Formula; Space group; Theory; Remark; Enthalpy of mixing ΔH_mix from the R-3m end members CuAlO2 and CuYO2 [meV per atom]
Cu3Y2AlO6; C2/m; optPBE-vdW; doubtful: the cell and its end members may not have kept one structure; 68.29